Simulation summary

With PET-OMAD-S (machine-learned potential), we obtain for BeCd2MgTe4 (space group P-42m, No. 111) (+0.8% biaxial strain in the (001) plane) a volume per atom of 31 Å³ per atom.
With r²SCAN, we obtain for Cd5Hg3S5Se3 (space group P3m1, No. 156) (on the lattice of Hg3Zn5S5Se3) an average nearest-neighbor distance of 2.440 angstrom and a mean bond length between the Cd site and its 4 nearest neighbours of 2.448 angstrom.